First-principles data

α-cristobalite SiO₂(101) surface with 4.9 single silanol groups per nm², band of the antisymmetric La-O stretch of OH bonded to La (one mode per cell) at the reacting site before the step La-O-H* + Hf(NMe2)4 → La-O-Hf(NMe2)3* + HNMe2 (earlier: LaCp3 binds at O-H and loses Cp as CpH, then H2O replaces the grafted group's Cp with OH, releasing CpH (twice)), supercell cross-section 1.6 nm²; r2SCAN+rVV10 (remark: other bonds also changed, which the equation doesn't show; less sure, as it couples to atoms that were held); assigned motion's contribution to the vibrational band: 71 %